DFT results

According to RPBE, Ni_Si-V_Si pair in NiSi2 (nickel disilicide) in Fm-3m, no. 225 (remark: the same calculation in r2SCAN missed its lab check on diffusion in compounds; which defect holds an off-stoichiometry is unsure) has a Q (formation plus migration), stoichiometric crystal at 300 °C of 3.01 eV.

According to hybrid DFT (HSE06), wurtzite GaN with In on 8.33% of the cation sites (stress-free, one quasi-random Ga44In4N48 cell) (remark: not checked against measurements) has a c-axis longitudinal acoustic velocity with piezoelectric stiffening of 7.90 km s⁻¹.